Computed values

| crystal | symmetry | case | method | remark | result |
|---|---|---|---|---|---|
| Rh6ScP4 | P-6, No. 174 | r2SCAN structure | r2SCAN + Boltzmann transport with a constant mean free path | this method missed its lab check; so anisotropic that a polycrystal's value can lie far from the mean | apparent charge-carrier density from the modulus of the mean Hall constant at 295 K 1.54 ×10²² cm⁻³; μH/λ at 295 K (mean free path λ in nm) 1.25 cm²/Vs |
| polar orthorhombic ZrO2 (space group Pca2_1) with 6.25% of the cations replaced by Al and 3.12% by W | - | stress-free, one quasi-random Zr29Al2WO64 cell, single domain, axis 1 the long one and 3 along the polarization as counted from fluorite | DFT-LDA | not checked against measurements | C11 358 GPa; C22 380 GPa; C33 373 GPa; C23 129 GPa; C13 113 GPa; C12 142 GPa |
| dissociative electron attachment to gas-phase WCl2(OH) forming OH⁻ and WCl2 | - | - | r2SCAN-D4//ωB97X-D3(BJ) | not checked against measurements; a ground state's spin is unsure | Eth (thermochemical, 0 K) 3.23 eV |
| monoclinic hafnium(IV) oxide | P21/c, No. 14 | defect pair of a vacancy on the hafnium sublattice and zirconium replacing hafnium, in the lowest form on its migration path | HSE | a rival form or path lies close; not checked against measurements | relaxation volume in charge state -4 with the Fermi level at the valence band maximum 9.9 Å^3; charge-state -4 relaxation volume, Fermi level pinned to the conduction band edge 9.6 Å^3 |
| diamond cubic Si | Fd-3m | As on Si's site next to a vacancy of Si, charge 0, spin 1/2, about Cs symmetry, nucleus: As with 3 Si at 2.40 to 2.41 Å, part of the defect, 3.75 Å from the atom with the most spin | r2SCAN on HSE06 geometries | - | quadrupole coupling constant e²qQ/h of ⁷⁵As -89.5 MHz; Voronoi spin population of the atom 0.011 electrons |
| low-density non-crystalline InGaZnO4 (mass density 5.53 g/cm³) | - | Ga atom (bonded to 5 O at 1.89 to 2.10 Å), defect-free, quenched sample 1 | LAK on r2SCAN geometries | such values missed their lab check; a learned potential made the glass | ⁷¹Ga NMR quadrupolar coupling parameter C_Q 12.3 MHz |
| reaction NH3(a) → NH2(a) + H(a) on Al-terminated γ-TiAl(110) | - | - | r2SCAN+rVV10//rev-vdW-DF2 | the same calculation in rev-vdW-DF2 missed its lab check; the slab's lower magnetic state isn't used | Ea from the adsorbed reactant 1.01 eV; apparent activation energy relative to the gas-phase reactant 0.02 eV |
| the gas-phase addition MoO2F2 + Si2H6 → Mo(SiH3O)2F2 | - | - | r2SCAN-D4//ωB97X-D3(BJ) | not checked against measurements | molar reaction enthalpy ΔrH at T = 298 K -77.4 kJ mol⁻¹ |
| bare Mo(110) slab | - | reaction MoCl5 → MoCl5* (between the inhibitors) at a full inhibitor layer of butanal (bound by butanal → C4H7O* + ½ H2; 5.9 per nm²), 1.54 nm² cell, gas at 10 Pa | transition-state theory on rev-vdW-DF2//r2SCAN+rVV10 | not checked against measurements; each molecule is taken to wait as the bound ion; from a constrained structure, not a true saddle; the adsorbed precursor is ionized, so this holds only at about one per cell; the inhibitors move aside, over an unknown barrier; the product can fall back, so it assumes a further step that takes 1 s; the top may be a constrained point on the way into the layer; with estimated vibrations | log10(r_net / s⁻¹) per site at 250 °C, competing reactions neglected -2.4; log10(r_net / s⁻¹) per site at 400 °C, competing reactions neglected -5.0; log10(r_net / s⁻¹) per site at 550 °C, competing reactions neglected -6.6 |
| H_i defect in amorphous In-Ga-Zn oxide, cation ratio In:Ga:Zn = 1:4:1 | - | mean over O sites bonded to 1 In + 1 Ga + 2 Zn | r²SCAN | a learned potential made the glass; not checked against measurements | ΔE relative to the O-site average, q = +1 0.01 eV |
| Al incorporated on the Si sublattice where Si-terminated CoSi2(111) meets β-Si3N4(0001) in a coincidence lattice | - | substituting for Si 0.7 Å from the interface plane, one solute atom per 0.49 nm², matched at 4:1 surface cells, rotated by 0°, Si3N4 strained by -1.2% and -1.2% | r²SCAN | not checked against measurements; an idealized interface, with no sites tried inside the Si3N4 | impurity segregation energy with respect to a substitutional lattice site in bulk CoSi2 (negative if bound) -0.34 eV |
| gas-phase dissociative ionization e⁻ + In(iPr)3 → In(iPr)2⁺ + iPr + 2 e⁻ | - | - | ωB97M-V//ωB97X-D3(BJ) | not checked against measurements | Eth (thermochemical, 0 K) 7.81 eV |
| bare W(110) | - | MoOCl4 adsorbed on a full inhibitor layer of acetylacetone (enol) (bound by Hacac → C5H7O2* + ½ H2; 2.7 per nm²), less one molecule per cell,, 1.48 nm² cell, gas at 10 Pa | transition-state theory on optB88-vdW//r2SCAN+rVV10 | not checked against measurements; with estimated vibrations | log10 of the fractional coverage of physisorbed or chemisorbed intact molecules in equilibrium with the gas at 400 °C, not counting reactions 0.0 |
| substrate-free 1L 2H-WSe2 with one Mo adatom | - | - | r2SCAN+rVV10 | the same atoms are lower as another defect; not checked against measurements | binding energy of the free neutral atom to the sheet (positive if bound) 0.73 eV |
| free-standing ZrO2 slab (parent phase: antipolar orthorhombic Pbca, orientation: (211), cation layers: 5) | - | indexed on a 10.1 × 5.3 × 5.1 Å cell, at +1.5% biaxial strain, bare | r2SCAN+rVV10 | not checked against measurements | mean d(M–O_2c) at the surface 2.00 Å; mean Bader charge of 2-coordinate oxygen at the surface -1.25 e; mean d(M–O_3c) at the surface 2.19 Å; mean Bader charge of 3-coordinate oxygen at the surface -1.34 e; mean d(M–O_4c) at the surface 2.21 Å; mean Bader charge of 4-coordinate oxygen at the surface -1.35 e |
| the gas-phase reaction GeH3(NMe2) → GeH2 + HNMe2 | - | - | ωB97M(2)//PBE0-D3(BJ) | not checked against measurements | ΔH(298 K) of reaction 154.7 kJ mol⁻¹ |
| otherwise H-passivated Ge(001)-2×1 surface | - | reaction SiH2Cl2(g) → SiHCl2* + H* (dissociative adsorption) at the two atoms of one dimer (bare Ge and bare Ge), 2.56 nm² cell | HSE06-D3(BJ)//r2SCAN+rVV10 with a ωB97M-V cluster correction | not checked against measurements | E_ads before reaction (negative = bound) -0.57 eV; energy of the product relative to the separated reactants -1.91 eV |
| rutile titanium(IV) oxide | P42/mnm, No. 136 | copper replacing titanium, charge +2, spin 5/2, about C1 symmetry, nucleus: O with 2 Ti at 1.89 to 1.99 Å and 1 Cu at 1.96 Å, 1.96 Å from the atom with the most spin, mean of 2 alike | DD-PBE0 on HSE06 geometries | a lower, rearranged state exists | isotropic ¹⁷O hyperfine constant A_iso -14.6 MHz; oxygen-17 anisotropic hyperfine constant b, defined by A∥ = a + 2b -4.69 MHz; eQV_zz/h at the ¹⁷O nucleus -4.60 MHz; Voronoi spin population of the atom 0.172 electrons |
| one ruthenium atom incorporated substitutionally on the silicon sublattice of tetragonal MoSi2 at 2.3 Å below the Mo/Si-terminated (110) surface | - | - | BEEF-vdW on rescaled rev-vdW-DF2 geometries | the same calculation in rev-vdW-DF2 missed its lab check on pure metals | reaction energy ΔE for host + Ru(s) → Ru-substituted host + Si(s) 2.37 eV; energy change on moving the impurity to this site from an equivalent site 4.5 Å below the surface -0.76 eV |
| formation of the GeCl⁺/H⁻ ion pair in electron collisions with free GeHCl molecules | - | - | CCSD(T)//ωB97X-D3(BJ) | not checked against measurements | Eth (thermochemical, 0 K) 9.45 eV |
| carborundum | F-43m, No. 216 | C knock-on, bonded to 4 Si, 184-atom cell at 0 K, kicked along [1 0.08 0.09], 55° from pointing at a bonded neighbour, on a line that passes 0.5 Å from the C atom 4.3 Å ahead, one trajectory after a recoil of 22.6 eV | HSE06 on r2SCAN geometries | not checked against measurements | excess potential energy ΔE_pot over the pristine lattice at the trajectory's highest-energy snapshot 19.09 eV |
| reactant complex of the gas-phase reaction Hf(CH3)2Cp2 + Si(O)(OSiH3)3 → Hf(CH2)(CH3)Cp2 + Si(OH)(OSiH3)3 | - | doublet; second reactant: a molecular model of a non-bridging oxygen, which is an Si-O radical; surface modeled: silica | ωB97M-V//ωB97X-D3(BJ) | not checked against measurements | relative enthalpy ΔH at 298 K (isolated reactants taken as zero) -36.1 kJ mol⁻¹ |
| β-Si3N4(0001) with mixed NH2 (6.0 per nm²) and NH (6.0 per nm²) termination | - | reaction N-H* + SiMe3(NHSiMe3) → N-SiMe3* + SiMe3(NH2) (first ligand exchange), 1.50 nm² cell | transition-state theory on HSE06-D3(BJ)//r2SCAN+rVV10 | r2SCAN+rVV10 missed its lab check on barriers | log10 k_ads→TS (k in s⁻¹) at 100 °C -17.0; log10 k_ads→TS (k in s⁻¹) at 200 °C -11.0; log10 k_ads→TS (k in s⁻¹) at 300 °C -7.1; log10 k_ads→TS (k in s⁻¹) at 400 °C -4.4 |
| gas-phase reaction In(Me-amd)3 → In(Me-amd)2 + Me-amd | - | Me-amd: N,N'-dimethylacetamidinato | PBE0-D3(BJ) | - | shortest In-N bond to the ligand that leaves, measured in the reactant before dissociation 2.238 Å; longest In-N bond length to the leaving ligand in the reactant 2.243 Å; cumulative Wiberg-Mayer bond order of the leaving ligand to the remaining fragment 0.84; atoms-in-molecules (AIM) charge on the leaving ligand in the reactant -0.61 e; electronic dissociation energy to unrelaxed fragments 349 kJ mol⁻¹ |
| Mg/Si co-substituted AlN in the layered hexagonal phase, kept flat, with cation-site fractions of 16.7% and 16.7%, respectively | - | stress-free, one quasi-random Al32Mg8Si8N48 cell | DFT-LDA | not checked against measurements | a lattice parameter 3.290 Å; c 4.107 Å |
| Al | Fm-3m | Pb on Al's site at the coherent twin boundary on (111), relative to its site in the bulk | RPBE on rescaled r2SCAN geometries (VASP) | not checked against measurements | site energy at 0.0 Å from the fault center (hexagonal stacking) -0.110 eV; segregation energy in a cubic-stacked layer 2.3 Å from the fault centre -0.021 eV |
| single rhodium adatom on suspended monolayer TaS2 (1H polytype) without defects | - | - | rev-vdW-DF2 | not checked against measurements | trans-sheet penetration energy barrier measured from the deepest adsorption or binding site 2.69 eV |
| wurtzite aluminium nitride | - | interstitial zinc diffusion, path: the lowest for long-range travel within one plane, charge 0 | HSE | a rival form or path lies close; not checked against measurements | activation volume for migration (positive when the barrier increases with pressure) 1.6 Å^3; slope of migration energy vs. tensile biaxial strain in the (001) plane 17 meV/%; minimum strain derivative of the migration barrier over orientations, uniaxial stress along [100] (tensile strain positive) -5 meV/%; largest (most positive) strain coefficient of the migration energy among orientations, under uniaxial tension along [100] 28 meV/% |
| fluorite-type niobium dihydride | Fm-3m, No. 225 | r2SCAN structure | r²SCAN | - | ρ₀λ figure of merit in the constant-mean-free-path approximation 8.15 ×10⁻¹⁶ Ω m² |
| a shorted capacitor of polar (Pca21) Hf0.5Zr0.5O2 (001) between W(110) electrodes | - | 8 cation planes thick, ordered alloy, bcc W strained to fit the film, abrupt single-domain model, polarization counted from cubic fluorite, with 1/2 H added for each outermost cation at its top interface | LDA on r2SCAN+rVV10 geometries | not checked against measurements | shift in the average of the top and bottom electron barriers on switching the polarization from down to up -0.17 eV; areal energy difference ΔE/A (polarised up minus polarised down) -0.13 J/m² |
| the gas-phase dissociative ionization e⁻ + n-C5H12 → CH3CH2CH2CH2CH2⁺ (rearranged) + H + 2 e⁻ | - | parent molecule: pentane | ωB97M-V//ωB97X-D3(BJ) | - | Eth (thermochemical, 0 K) 11.12 eV |
| gas-phase oxygen atom transfer reaction Pt(CH3)2 + N2O → PtO(CH3)2 + N2 | - | - | ωB97X-D3(BJ) | - | Hirshfeld charge q_Pt in reactant 1 0.17 e; length of the reacting N–O bond in the second reactant 1.18 Å; N–O Mayer bond order in the second reactant (reacting bond) 1.74; Hirshfeld charge of the reacting N atom in the second reactant 0.22 e |